Relaxed structures from a DFT study of one triplet O2 molecule in borosilicate glass with four B to 15 Si (modelled as Si30B8O72)

They can include metastable forms, forms that only their symmetry keeps from distorting, and reference structures, such as a clean host or a free molecule. Many lattices were held, and may come from another functional. Learned potentials proposed many of the starting structures, and made any amorphous part.

A cell of the film with one added O2 (8 B, 74 O and 30 Si atoms, net moment 2 μB), relaxed in r2SCAN+rVV10:
112
Lattice="11.3768 0.2237 0.1267 0.2234 11.6565 -0.1698 0.1243 -0.1699 11.7415" pbc="T T T"
O 6.749 11.718 -0.088
O 10.602 2.773 0.147
O 10.195 5.351 0.471
Si 6.5 5.728 0.47
Si 9.332 6.712 0.456
Si 11.289 4.17 0.618
O 5.571 2.471 0.682
O 10.514 10.868 0.843
O 3.452 4.139 0.924
O 7.843 6.423 1.013
Si 6.396 1.176 1.229
O 10.022 7.804 1.426
Si 4.829 3.629 1.576
O 7.858 1.631 1.734
O 5.83 4.892 1.686
O 0.42 3.744 2.019
O 1.022 11.429 2.349
Si 10.889 11.103 2.394
O 5.549 0.547 2.471
O 2.879 0.86 2.494
B 2.325 11.453 2.718
Si 9.842 8.376 2.927
O 4.486 2.907 2.984
Si 8.664 1.779 3.128
O 9.555 3.126 3.122
O 10.78 9.668 3.129
Si 4.302 1.294 3.17
O 8.294 8.825 3.173
O 9.63 0.483 3.265
Si 11.057 3.576 3.527
O 2.946 10.485 3.478
O 10.246 7.235 3.987
O 0.393 2.139 4.202
O 6.852 6.9 4.27
O 7.611 1.945 4.363
O 6.867 4.24 4.468
O 11.056 4.835 4.519
Si 7.405 8.418 4.457
O 6.189 9.45 4.69
O 4.271 1.022 4.76
B 2.696 10.088 4.763
B 7.044 3.003 5.029
Si 10.246 6.092 5.118
Si 7.184 5.641 5.237
O 1.416 9.977 5.197
B 3.335 1.641 5.534
O 8.773 5.59 5.541
O 3.712 9.78 5.614
Si 0.59 1.551 5.694
O 2.132 1.025 5.756
O 8.375 8.388 5.769
O 3.548 2.906 6.009
Si 5.253 9.631 6.01
O 11.042 0.49 6.168
O 6.65 2.849 6.333
O 10.992 6.616 6.445
Si 0.417 10.455 6.361
O 6.37 5.844 6.627
O 10.616 9.594 6.567
O 0.275 2.701 6.777
O 3.754 6.312 6.87
O 1.745 8.048 6.908
O 5.444 8.312 6.94
O 5.741 10.927 6.858
Si 9.107 9.194 6.954
O 8.341 10.587 7.143
B 3.866 3.069 7.324
O 9.036 2.853 7.362
Si 5.248 6.76 7.356
B 2.995 5.345 7.46
Si 7.465 2.589 7.692
O 1.662 5.431 7.666
O 1.091 10.616 7.825
Si 7.029 11.218 7.804
O 3.658 4.244 7.939
Si 11.499 6.096 7.892
O 2.383 8.194 7.939
O 4.316 1.995 8.041
Si 10.485 3.244 7.975
O 7.142 1.108 8.21
O 10.588 4.819 8.328
O 9.038 8.302 8.305
O 6.994 3.609 8.865
O 5.33 6.624 8.969
O 11.314 7.261 9.006
O 2.265 0.843 9.137
O 6.774 10.529 9.244
Si 1.884 11.023 9.167
O 10.713 2.365 9.304
Si 3.674 1.561 9.465
O 3.133 10.069 9.505
Si 10.016 8.061 9.576
B 7.462 3.651 10.148
O 4.724 0.609 10.2
O 10.369 9.494 10.23
B 3.888 9.292 10.326
O 3.357 2.821 10.377
Si 4.528 6.653 10.383
O 3.602 7.975 10.448
O 3.475 5.438 10.485
O 0.913 10.991 10.455
Si 5.887 11.043 10.485
Si 9.855 2.046 10.641
O 8.425 2.779 10.577
O 9.609 0.453 10.729
O 9.322 7.131 10.698
O 6.951 4.576 10.982
O 4.968 9.812 10.992
Si 10.768 10.856 10.993
Si 2.916 4.112 11.2
O 1.31 4.174 11.325
O 5.573 6.639 11.62

A cell of the film with one added O2 (8 B, 74 O and 30 Si atoms, net moment 2 μB), relaxed in r2SCAN+rVV10:
112
Lattice="11.3768 0.2237 0.1267 0.2234 11.6565 -0.1698 0.1243 -0.1699 11.7415" pbc="T T T"
O 1.098 7.773 -0.076
O 10.668 2.846 0.107
O 10.196 5.412 0.439
Si 6.512 5.705 0.41
Si 9.314 6.759 0.379
O 5.584 2.445 0.591
Si 11.312 4.258 0.591
O 3.484 4.102 0.79
O 10.671 10.88 0.773
O 7.833 6.443 0.941
O 1.656 7.396 0.946
Si 6.406 1.15 1.139
O 9.949 7.886 1.339
Si 4.841 3.6 1.482
O 7.878 1.597 1.621
O 5.847 4.856 1.618
O 0.434 3.835 1.998
O 5.593 0.538 2.412
Si 10.931 11.098 2.35
O 1.062 11.387 2.417
O 2.925 0.783 2.473
B 2.377 11.39 2.737
O 4.478 2.884 2.885
Si 9.783 8.406 2.856
Si 8.677 1.78 3.017
O 9.568 3.127 2.995
Si 4.342 1.272 3.115
O 8.249 8.891 3.113
O 10.754 9.668 3.081
O 9.647 0.49 3.167
Si 11.042 3.601 3.472
O 3.004 10.425 3.495
O 10.148 7.211 3.871
O 0.384 2.16 4.132
O 7.625 1.979 4.25
O 6.818 6.931 4.151
O 6.841 4.266 4.36
Si 7.354 8.45 4.379
O 10.964 4.826 4.505
O 6.141 9.48 4.628
O 4.339 1.05 4.714
B 2.722 9.989 4.762
B 7.072 3.039 4.928
Si 10.164 6.116 5.05
Si 7.112 5.675 5.137
O 1.442 9.759 5.152
B 3.345 1.637 5.443
O 8.691 5.633 5.509
O 2.162 0.97 5.609
Si 0.618 1.502 5.589
O 8.304 8.393 5.704
O 3.715 9.757 5.661
O 3.475 2.922 5.893
O 11.103 0.403 5.998
Si 5.276 9.691 5.99
O 6.737 2.905 6.25
Si 0.408 10.354 6.225
O 10.943 6.697 6.336
O 10.563 9.551 6.414
O 6.217 5.887 6.474
O 0.35 2.614 6.723
O 5.752 11.036 6.763
Si 9.064 9.205 6.867
O 3.676 6.679 7.008
O 5.583 8.427 6.971
O 8.34 10.624 7.048
B 3.834 3.193 7.177
O 9.126 2.821 7.276
Si 5.27 6.88 7.337
B 2.992 5.556 7.365
O 1.653 5.533 7.505
Si 7.548 2.628 7.608
O 3.728 4.44 7.667
O 1.033 10.493 7.707
Si 7.044 11.281 7.716
Si 11.49 6.169 7.764
Si 10.564 3.251 7.891
O 4.283 2.163 7.965
O 7.172 1.163 8.139
O 10.638 4.842 8.173
O 9.013 8.35 8.242
O 7.123 3.667 8.779
O 2.309 0.726 8.892
O 5.483 6.61 8.92
O 11.309 7.322 8.889
Si 1.927 10.91 8.971
O 6.764 10.576 9.142
O 3.16 9.897 9.17
Si 3.617 1.574 9.314
O 10.796 2.449 9.267
Si 10.013 8.103 9.496
O 4.703 0.663 10.063
B 7.543 3.665 10.08
B 3.898 9.229 10.1
O 10.372 9.523 10.172
O 3.131 2.767 10.254
O 3.557 5.365 10.331
Si 4.594 6.602 10.281
O 3.656 7.911 10.281
O 1.038 10.898 10.326
Si 5.837 11.074 10.36
O 8.488 2.776 10.52
Si 9.945 2.093 10.596
O 9.333 7.147 10.607
O 9.764 0.492 10.682
O 4.891 9.843 10.818
O 6.994 4.558 10.926
Si 10.884 10.858 10.918
Si 2.904 4.107 11.093
O 1.32 4.316 11.304
O 5.565 6.6 11.572
O 6.815 11.524 11.559

A cell of the film with one added O2 (8 B, 74 O and 30 Si atoms, net moment 2 μB), relaxed in r2SCAN+rVV10:
112
Lattice="11.7856 0.0793 0.0335 0.0795 11.3864 0.1625 0.0335 0.163 11.7142" pbc="T T T"
Si 0.339 0.47 0.074
Si 5.606 4.136 0.244
O 5.367 9.326 0.162
O 6.004 0.418 0.533
O 9.23 3.179 0.578
O 7.624 7.172 0.809
Si 8.571 8.447 1.164
Si 6.131 10.272 1.207
O 7.665 9.78 1.265
O 0.618 0.707 1.645
B 9.722 3.343 1.835
O 5.789 3.767 1.813
O 1.483 5.782 2.154
O 10.497 2.373 2.379
O 11.745 7.654 2.375
O 1.234 3.184 2.495
O 9.47 4.506 2.51
Si 0.234 1.91 2.65
O 9.22 8.268 2.628
O 5.378 10.142 2.632
B 1.155 7.002 2.686
O 3.591 4.365 2.978
Si 1.994 4.515 3.025
Si 5.088 3.831 3.261
Si 10.492 7.683 3.396
O 8.211 0.482 3.645
O 1.966 7.598 3.593
B 10.063 4.882 3.696
O 5.007 2.385 3.997
O 10.199 6.201 3.953
O 0.337 1.268 4.122
Si 5.217 9.56 4.118
O 2.947 0.808 4.19
O 5.923 4.785 4.265
O 6.161 8.257 4.313
O 1.357 10.134 4.329
O 10.534 3.96 4.59
O 1.592 4.843 4.561
O 3.732 9.137 4.557
Si 1.481 0.27 4.655
O 10.886 8.542 4.722
Si 2.166 8.771 4.68
O 8.368 0.941 4.769
Si 3.921 1.797 5.043
O 5.684 10.682 5.196
O 8.46 8.932 5.356
Si 7.172 7.991 5.545
O 7.506 6.409 5.572
O 3.067 2.989 5.707
Si 6.594 5.069 5.711
Si 2.006 4.169 5.976
Si 9.937 8.84 5.998
O 7.646 3.917 6.117
O 1.762 8.221 6.147
O 1.448 0.394 6.244
Si 10.857 4.048 6.186
O 4.572 0.98 6.287
B 5.017 11.057 6.337
O 0.6 3.568 6.546
O 10.704 5.595 6.621
O 5.417 5.272 6.811
O 10.404 10.169 6.772
O 9.756 3.12 6.938
O 2.753 5.254 6.912
B 8.386 3.225 7.04
O 6.576 8.378 6.992
O 9.877 7.709 7.147
O 4.656 10.16 7.306
B 9.882 6.372 7.358
O 4.141 7.517 7.41
Si 4.104 5.885 7.546
B 1.5 8.434 7.476
Si 5.211 8.696 7.758
Si 1.274 11.29 7.895
O 1.377 9.684 8
O 7.744 2.594 8.064
O 8.773 0.18 8.157
O 11.487 0.407 8.265
O 1.317 7.381 8.332
Si 10.276 10.812 8.26
O 9.112 5.834 8.371
O 2.338 0.557 8.644
Si 8.044 1.328 9.027
O 4.147 5.561 9.129
O 5.519 8.753 9.337
O 10.352 9.716 9.445
O 6.643 0.836 9.652
Si 9.825 5.522 9.798
O 11.239 6.273 9.755
Si 0.812 7.029 9.842
O 10.149 3.951 9.934
Si 3.024 11.537 10.241
O 8.984 1.649 10.296
O 3.381 9.956 10.287
O 4.203 1.076 10.409
O 1.936 6.076 10.529
Si 3.557 5.983 10.583
Si 4.572 8.92 10.642
O 0.457 8.35 10.728
Si 5.708 1.372 10.867
Si 10.953 9.412 10.924
Si 9.965 2.727 10.957
O 8.93 6.069 11.002
O 4.022 7.465 11.03
O 5.901 2.953 11.101
O 1.826 0.472 11.168
O 11.384 2.026 11.265
O 6.729 5.4 11.531
O 4.15 4.897 11.636
B 7.773 6.253 11.695
O 11.378 10.771 11.686
O 9.766 8.744 11.776

A cell of the film with one added O2 (8 B, 74 O and 30 Si atoms, net moment 2 μB), relaxed in r2SCAN+rVV10:
112
Lattice="11.7856 0.0793 0.0335 0.0795 11.3864 0.1625 0.0335 0.163 11.7142" pbc="T T T"
Si 0.31 0.443 0.073
Si 5.605 4.124 0.244
O 6.054 0.425 0.542
O 9.232 3.184 0.584
O 7.604 7.141 0.814
Si 8.556 8.413 1.171
Si 6.14 10.277 1.213
O 7.659 9.749 1.295
O 0.641 0.716 1.628
B 9.74 3.353 1.834
O 5.803 3.764 1.814
O 1.487 5.788 2.147
O 10.516 2.381 2.371
O 11.76 7.671 2.369
O 1.251 3.189 2.485
O 9.5 4.521 2.504
Si 0.253 1.914 2.637
O 9.222 8.229 2.626
O 5.36 10.148 2.625
B 1.167 7.01 2.679
O 3.602 4.375 2.969
Si 2.006 4.523 3.017
Si 5.095 3.834 3.258
Si 10.51 7.684 3.395
O 1.98 7.599 3.589
B 10.086 4.885 3.697
O 5.008 2.388 3.993
O 10.25 6.2 3.961
O 0.354 1.267 4.107
Si 5.222 9.562 4.112
O 2.96 0.801 4.197
O 5.925 4.787 4.268
O 6.179 8.266 4.289
O 1.371 10.131 4.339
O 10.525 3.954 4.594
O 1.604 4.846 4.553
O 3.745 9.126 4.569
Si 1.491 0.27 4.656
O 10.892 8.558 4.716
Si 2.177 8.764 4.684
Si 3.93 1.798 5.044
O 5.691 10.685 5.189
O 8.469 8.931 5.356
Si 7.18 7.992 5.528
O 7.512 6.411 5.561
O 3.074 2.989 5.707
Si 6.596 5.075 5.713
Si 2.011 4.169 5.968
Si 9.946 8.85 5.998
O 7.648 3.924 6.123
O 1.767 8.202 6.146
O 1.441 0.406 6.245
Si 10.858 4.047 6.188
O 4.587 0.984 6.287
B 5.024 11.059 6.331
O 0.602 3.561 6.524
O 10.718 5.593 6.627
O 5.42 5.284 6.815
O 10.397 10.182 6.776
O 9.755 3.126 6.948
O 2.756 5.255 6.907
O 6.569 8.373 6.969
B 8.386 3.238 7.052
O 9.906 7.716 7.145
O 4.658 10.16 7.296
B 9.905 6.38 7.364
O 4.138 7.519 7.433
B 1.493 8.425 7.47
Si 4.102 5.884 7.553
Si 5.216 8.699 7.751
Si 1.276 11.287 7.891
O 1.36 9.679 7.981
O 7.739 2.618 8.079
O 8.772 0.211 8.152
O 11.493 0.409 8.276
O 1.303 7.379 8.335
Si 10.269 10.829 8.264
O 9.14 5.854 8.386
O 2.362 0.526 8.634
Si 8.024 1.341 9.031
O 4.133 5.545 9.133
O 1.41 3.413 9.252
O 5.555 8.769 9.323
O 10.319 9.739 9.455
O 6.615 0.841 9.636
Si 9.843 5.517 9.812
O 11.27 6.246 9.796
O 10.141 3.938 9.932
Si 0.815 7.05 9.856
O 2.131 3.241 10.227
Si 3.012 11.477 10.239
O 8.945 1.652 10.317
O 3.374 9.896 10.26
O 4.186 0.997 10.471
Si 3.58 5.992 10.595
O 1.965 6.151 10.565
Si 4.607 8.914 10.629
O 0.431 8.377 10.72
Si 5.696 1.351 10.877
Si 10.912 9.415 10.932
Si 9.948 2.719 10.961
O 8.943 6.06 11.014
O 4.115 7.448 11.039
O 1.769 0.372 11.127
O 5.854 2.937 11.096
O 11.362 2.001 11.258
O 6.747 5.36 11.509
O 4.155 4.905 11.655
B 7.776 6.227 11.694
O 11.306 10.761 11.735
O 9.733 8.712 11.764
O 5.409 9.529 11.854

A cell of the film with one added O2 (8 B, 74 O and 30 Si atoms, net moment 2 μB), relaxed in r2SCAN+rVV10:
112
Lattice="11.7856 0.0793 0.0335 0.0795 11.3864 0.1625 0.0335 0.163 11.7142" pbc="T T T"
Si 0.366 0.479 0.086
Si 5.621 4.135 0.248
O 5.351 9.316 0.169
O 5.979 0.418 0.528
O 9.245 3.171 0.56
O 7.654 7.184 0.78
Si 8.578 8.467 1.151
O 7.654 9.788 1.25
Si 6.118 10.274 1.204
O 0.601 0.697 1.667
B 9.717 3.331 1.826
O 5.79 3.737 1.813
O 5.23 6.646 2.032
O 1.506 5.788 2.157
O 4.239 7.346 2.188
O 10.465 2.35 2.388
O 11.719 7.616 2.364
O 1.191 3.191 2.484
O 9.47 4.501 2.491
O 9.213 8.29 2.62
O 5.377 10.148 2.636
Si 0.208 1.907 2.661
B 1.134 6.99 2.7
O 3.576 4.308 2.968
Si 1.985 4.502 3.018
Si 5.083 3.803 3.258
Si 10.471 7.678 3.391
O 1.896 7.593 3.643
B 10.045 4.882 3.684
O 10.143 6.203 3.949
O 5.013 2.363 4.007
O 0.329 1.284 4.141
Si 5.197 9.565 4.119
O 2.937 0.813 4.193
O 5.906 4.768 4.266
O 6.143 8.265 4.328
O 1.335 10.146 4.335
O 3.707 9.141 4.545
O 10.535 3.966 4.574
O 1.592 4.835 4.554
Si 1.472 0.278 4.663
O 10.885 8.53 4.716
Si 2.141 8.782 4.695
Si 3.917 1.792 5.05
O 5.661 10.689 5.197
O 8.46 8.915 5.349
Si 7.164 7.988 5.548
O 7.482 6.404 5.57
O 3.071 2.992 5.71
Si 6.58 5.058 5.709
Si 2.005 4.168 5.971
Si 9.936 8.832 5.992
O 7.637 3.911 6.117
Si 10.858 4.05 6.172
O 1.762 8.255 6.175
O 1.457 0.39 6.255
O 4.553 0.976 6.303
B 4.997 11.055 6.343
O 0.597 3.564 6.536
O 10.71 5.598 6.605
O 5.405 5.256 6.811
O 10.402 10.164 6.761
O 9.756 3.124 6.923
O 2.743 5.261 6.904
B 8.388 3.227 7.039
O 6.581 8.385 6.998
O 9.88 7.706 7.147
B 9.888 6.367 7.349
O 4.638 10.15 7.305
O 4.149 7.509 7.419
Si 4.097 5.877 7.545
B 1.504 8.455 7.504
Si 5.212 8.696 7.761
Si 1.259 11.304 7.906
O 1.358 9.698 8.036
O 7.758 2.597 8.071
O 11.466 0.425 8.248
Si 10.271 10.809 8.248
O 8.842 11.554 8.307
O 9.121 5.82 8.359
O 1.348 7.39 8.351
O 2.303 0.58 8.671
Si 8.061 1.324 9.025
O 4.135 5.537 9.124
O 5.524 8.771 9.337
O 10.367 9.716 9.434
O 6.667 0.836 9.664
O 11.251 6.271 9.733
Si 9.841 5.512 9.784
Si 0.823 7.022 9.85
O 10.172 3.943 9.92
Si 2.948 0.17 10.086
O 9.026 1.632 10.279
O 3.381 9.974 10.285
O 4.218 1.094 10.37
O 1.934 6.058 10.542
Si 3.556 5.974 10.577
Si 4.566 8.929 10.634
O 0.462 8.34 10.736
Si 5.714 1.379 10.86
Si 9.992 2.721 10.946
Si 10.971 9.421 10.913
O 8.95 6.059 10.99
O 4.01 7.469 10.99
O 5.915 2.958 11.094
O 1.873 0.499 11.218
O 11.416 2.036 11.27
O 6.755 5.391 11.545
O 4.169 4.906 11.637
B 7.798 6.25 11.687
O 11.419 10.78 11.658
O 9.778 8.778 11.773

A cell of the film with one added O2 (8 B, 74 O and 30 Si atoms, net moment 2 μB), relaxed in r2SCAN+rVV10:
112
Lattice="11.7856 0.0793 0.0335 0.0795 11.3864 0.1625 0.0335 0.163 11.7142" pbc="T T T"
Si 0.319 0.476 0.04
Si 5.607 4.139 0.248
O 5.364 9.309 0.173
O 5.993 0.41 0.521
O 9.231 3.206 0.582
O 7.627 7.169 0.817
O 2.179 9.068 1.139
Si 8.58 8.443 1.159
O 7.684 9.785 1.226
Si 6.146 10.265 1.197
O 0.62 0.714 1.607
O 2.787 9.955 1.726
B 9.735 3.364 1.836
O 5.792 3.766 1.816
O 1.485 5.776 2.156
O 10.511 2.389 2.368
O 11.739 7.636 2.389
O 1.256 3.174 2.478
O 9.486 4.524 2.516
Si 0.245 1.908 2.625
O 9.222 8.277 2.628
O 5.441 10.134 2.645
B 1.149 6.985 2.705
O 3.598 4.371 2.983
Si 2.002 4.507 3.022
Si 5.092 3.829 3.265
Si 10.486 7.688 3.408
O 1.945 7.561 3.64
B 10.064 4.894 3.711
O 5.002 2.38 3.997
O 10.179 6.214 3.981
O 0.345 1.253 4.092
Si 5.234 9.543 4.119
O 2.95 0.79 4.191
O 5.928 4.779 4.271
O 6.162 8.231 4.325
O 1.36 10.116 4.327
O 3.739 9.123 4.53
Si 1.479 0.255 4.643
O 10.536 3.968 4.599
O 1.588 4.817 4.558
O 10.89 8.558 4.723
Si 2.175 8.759 4.689
Si 3.922 1.783 5.043
O 5.694 10.663 5.202
O 8.464 8.919 5.357
O 7.516 6.394 5.585
Si 7.181 7.975 5.552
O 3.066 2.971 5.713
Si 6.599 5.058 5.717
Si 2.009 4.155 5.975
Si 9.941 8.849 6.001
O 7.648 3.901 6.115
O 1.417 0.382 6.231
Si 10.862 4.049 6.196
O 1.789 8.233 6.168
O 4.575 0.964 6.285
B 5.021 11.041 6.338
O 0.602 3.56 6.553
O 10.719 5.595 6.635
O 5.423 5.258 6.819
O 10.391 10.184 6.774
O 9.759 3.121 6.946
O 2.759 5.248 6.9
B 8.39 3.225 7.048
O 6.589 8.367 6.999
O 9.902 7.716 7.148
O 4.658 10.144 7.305
B 9.893 6.38 7.359
O 4.155 7.504 7.423
Si 4.107 5.871 7.549
B 1.508 8.437 7.491
Si 5.224 8.686 7.763
Si 1.269 11.291 7.888
O 1.365 9.684 8.017
O 7.744 2.606 8.076
O 8.772 0.196 8.171
O 11.487 0.408 8.277
O 1.329 7.376 8.338
Si 10.27 10.819 8.266
O 9.109 5.849 8.365
O 2.358 0.563 8.603
Si 8.028 1.336 9.037
O 4.135 5.537 9.13
O 5.543 8.756 9.339
O 10.337 9.714 9.442
O 6.618 0.84 9.641
Si 9.817 5.527 9.791
O 11.241 6.261 9.754
Si 0.811 7.021 9.843
O 10.12 3.951 9.92
Si 2.945 0.165 10.048
O 8.944 1.658 10.323
O 3.411 9.977 10.263
O 4.181 1.105 10.415
O 1.932 6.072 10.54
Si 3.554 5.98 10.581
Si 4.583 8.924 10.633
O 0.452 8.35 10.713
Si 5.695 1.378 10.865
Si 10.947 9.407 10.915
Si 9.94 2.738 10.957
O 8.925 6.077 10.995
O 4.02 7.469 11.001
O 1.789 0.473 11.1
O 5.901 2.956 11.106
O 11.36 2.032 11.245
O 6.729 5.4 11.533
O 4.152 4.906 11.644
B 7.773 6.254 11.697
O 11.358 10.771 11.678
O 9.777 8.719 11.773

A cell of the film with one added O2 (8 B, 74 O and 30 Si atoms, net moment 2 μB), relaxed in r2SCAN+rVV10:
112
Lattice="11.7856 0.0793 0.0335 0.0795 11.3864 0.1625 0.0335 0.163 11.7142" pbc="T T T"
Si 0.39 0.552 0.084
Si 5.646 4.193 0.192
O 5.963 0.441 0.491
O 9.189 3.186 0.572
O 7.673 7.241 0.75
Si 8.6 8.523 1.131
Si 6.123 10.28 1.12
O 7.671 9.842 1.208
O 0.606 0.726 1.671
B 9.695 3.365 1.823
O 5.804 3.849 1.768
O 1.45 5.792 2.113
O 10.492 2.415 2.368
O 11.67 7.62 2.353
O 1.242 3.201 2.499
O 9.423 4.528 2.489
O 5.342 10.084 2.525
O 9.19 8.344 2.619
Si 0.223 1.944 2.66
B 1.097 7.001 2.651
O 3.591 4.432 2.935
Si 1.991 4.549 3.001
Si 5.089 3.894 3.209
Si 10.433 7.701 3.389
O 1.9 7.614 3.552
B 10.003 4.914 3.677
O 4.996 2.432 3.91
O 10.072 6.236 3.951
Si 5.189 9.546 4.029
O 2.943 0.833 4.103
O 0.329 1.304 4.136
O 5.928 4.824 4.234
O 6.161 8.273 4.275
O 1.344 10.165 4.26
O 1.592 4.891 4.538
O 3.705 9.114 4.466
Si 1.49 0.29 4.607
O 10.52 3.999 4.551
Si 2.132 8.792 4.623
O 10.864 8.547 4.71
Si 3.915 1.83 4.95
O 5.633 10.708 5.077
O 8.442 8.945 5.381
Si 7.132 8.03 5.545
O 3.048 3.007 5.621
O 7.453 6.448 5.621
Si 6.572 5.084 5.697
Si 1.987 4.171 5.936
Si 9.929 8.842 5.998
O 7.638 3.938 6.091
Si 10.845 4.061 6.147
O 1.715 8.279 6.101
O 1.533 0.373 6.2
O 4.579 1.02 6.191
B 4.954 11.084 6.209
O 0.583 3.555 6.488
O 10.705 5.603 6.598
O 5.377 5.228 6.784
O 10.424 10.167 6.758
O 9.747 3.129 6.894
O 2.717 5.21 6.93
B 8.381 3.246 7.012
O 6.486 8.473 6.958
O 9.878 7.71 7.147
O 4.502 10.18 7.134
O 4.079 7.499 7.2
B 9.878 6.371 7.343
B 1.494 8.468 7.44
Si 4.074 5.89 7.489
Si 5.052 8.729 7.624
Si 1.315 11.314 7.857
O 7.752 2.618 8.045
O 1.409 9.707 8
O 8.816 0.213 8.124
O 11.523 0.462 8.18
Si 10.323 10.85 8.228
O 9.105 5.815 8.347
O 1.329 7.401 8.285
O 2.34 0.598 8.635
Si 8.071 1.347 8.997
O 4.172 5.698 9.088
O 5.201 8.791 9.213
O 7.944 8.273 9.434
O 10.45 9.779 9.431
O 6.675 0.852 9.627
O 11.25 6.268 9.672
Si 9.837 5.523 9.769
Si 0.822 7.016 9.788
O 10.145 3.954 9.926
O 7.739 9.396 9.876
Si 2.938 0.28 10.093
O 4.246 1.163 10.306
O 9 1.652 10.277
O 3.268 10.074 10.439
O 1.931 6.039 10.463
Si 3.552 6.034 10.551
Si 4.444 8.98 10.623
O 0.483 8.316 10.706
Si 5.736 1.418 10.824
Si 11.041 9.45 10.906
Si 9.945 2.744 10.961
O 8.993 6.088 11.003
O 5.962 2.995 11.074
O 3.913 7.529 11.062
O 1.891 0.77 11.189
O 11.359 2.064 11.303
O 6.763 5.465 11.485
O 4.189 4.941 11.568
O 11.57 10.791 11.627
B 7.82 6.304 11.661
O 5.457 9.503 11.737
O 9.84 8.852 11.793

A cell of the film with one added O2 (8 B, 74 O and 30 Si atoms, net moment 2 μB), relaxed in r2SCAN+rVV10:
112
Lattice="11.7856 0.0793 0.0335 0.0795 11.3864 0.1625 0.0335 0.163 11.7142" pbc="T T T"
Si 0.325 0.433 0.124
O 5.359 9.287 0.209
Si 5.595 4.098 0.297
O 5.986 0.379 0.589
O 9.206 3.132 0.64
O 7.605 7.136 0.865
Si 8.553 8.409 1.224
O 7.646 9.741 1.334
Si 6.113 10.233 1.262
O 0.616 0.668 1.694
B 9.707 3.303 1.894
O 5.774 3.73 1.866
O 1.464 5.742 2.207
O 10.507 2.348 2.425
O 11.729 7.617 2.431
O 1.249 3.14 2.547
O 9.441 4.458 2.575
Si 0.239 1.874 2.697
B 1.139 6.962 2.74
O 9.203 8.222 2.687
O 5.349 10.1 2.682
O 3.587 4.355 3.04
Si 1.988 4.482 3.081
Si 5.078 3.801 3.316
Si 10.477 7.639 3.453
O 1.951 7.555 3.65
B 10.041 4.836 3.757
O 7.895 1.4 3.871
O 4.979 2.354 4.048
O 10.19 6.155 4.005
O 2.937 0.76 4.249
O 0.331 1.229 4.17
Si 5.198 9.519 4.17
O 5.926 4.744 4.32
O 6.149 8.221 4.361
O 1.343 10.091 4.379
O 1.573 4.801 4.616
O 3.717 9.091 4.617
Si 1.467 0.226 4.707
O 10.507 3.916 4.655
Si 2.15 8.728 4.736
O 10.871 8.498 4.78
O 8.208 1.04 4.999
Si 3.903 1.759 5.098
O 5.668 10.645 5.244
O 8.445 8.902 5.41
O 7.496 6.377 5.627
Si 7.159 7.958 5.595
O 3.042 2.944 5.764
Si 6.587 5.036 5.768
Si 1.988 4.13 6.032
Si 9.921 8.804 6.054
O 7.636 3.886 6.185
Si 10.839 4.014 6.25
O 1.74 8.182 6.203
O 1.425 0.348 6.296
O 4.566 0.947 6.338
B 5.004 11.022 6.386
O 0.582 3.535 6.607
O 10.685 5.563 6.678
O 10.395 10.13 6.829
O 5.403 5.241 6.862
O 9.743 3.088 7.011
O 2.74 5.215 6.963
O 6.557 8.343 7.04
B 8.373 3.189 7.107
O 9.854 7.674 7.205
B 9.862 6.338 7.417
O 4.639 10.125 7.354
O 4.122 7.482 7.46
B 1.483 8.395 7.533
Si 4.089 5.849 7.598
Si 5.192 8.661 7.806
Si 1.261 11.25 7.949
O 7.727 2.553 8.125
O 1.369 9.643 8.06
O 11.476 0.365 8.325
Si 10.263 10.772 8.317
O 9.096 5.799 8.432
O 1.296 7.34 8.387
O 8.839 11.527 8.374
O 2.331 0.521 8.688
Si 8.028 1.285 9.084
O 4.133 5.525 9.18
O 5.501 8.718 9.384
O 10.336 9.676 9.502
O 6.628 0.791 9.709
O 11.228 6.222 9.815
Si 9.809 5.482 9.858
Si 0.796 6.986 9.899
O 10.12 3.909 9.994
O 3.368 9.922 10.342
Si 3.012 11.504 10.289
O 8.967 1.602 10.355
O 4.188 1.043 10.462
Si 3.545 5.946 10.635
O 1.925 6.038 10.584
Si 4.559 8.884 10.692
O 0.436 8.306 10.786
Si 5.694 1.333 10.922
Si 9.942 2.684 11.018
Si 10.936 9.373 10.981
O 8.92 6.035 11.064
O 4.01 7.429 11.082
O 1.808 0.44 11.208
O 5.891 2.914 11.155
O 11.364 1.989 11.322
O 6.718 5.361 11.584
O 4.14 4.86 11.687
O 11.366 10.731 11.741
B 7.76 6.216 11.752
O 9.747 8.711 11.836
